First-principles data

ScHf4C3N2 (R-3m) / r²SCAN / nearest neighbours (Hf–C): 2.26 Å / nearest neighbours (Sc–N): 2.28 Å
La2Ir4AlSi3 (P-4m2) / r²SCAN / nearest neighbours (Ir–Si): 2.44 Å / nearest neighbours (Ir–Al): 2.50 Å / nearest neighbours (La–Ir): 3.17 Å
C28H28N4O2S2 (P-1) / r²SCAN+rVV10 / nearest neighbours (H–N): 1.04 Å / nearest neighbours (C–H): 1.08 Å / nearest neighbours (C–O): 1.33 Å / nearest neighbours (C–C): 1.34 Å / nearest neighbours (C–N): 1.34 Å / nearest neighbours (C–S): 1.68 Å
Cu3Al2Se6 (I-42d) / r²SCAN / nearest neighbours (Cu–Se): 2.35 Å / nearest neighbours (Al–Se): 2.37 Å
Sr3Fe2AmO8 (P1) / r²SCAN+U / nearest neighbours (Fe–O): 1.91 Å / nearest neighbours (Am–O): 2.11 Å / nearest neighbours (Sr–O): 2.42 Å
ScMgPdIn (F-43m) / r²SCAN / nearest neighbours (Mg–Pd): 2.92 Å / nearest neighbours (Sc–In): 2.92 Å / nearest neighbours (Sc–Pd): 2.92 Å
TaNiSe3 (Ama2) / r²SCAN+rVV10 / nearest neighbours (Ni–Se): 2.30 Å / nearest neighbours (Ta–Se): 2.48 Å
La4AgGa3 (P4/mmm) / r²SCAN / nearest neighbours (La–Ga): 3.26 Å / nearest neighbours (La–Ag): 3.30 Å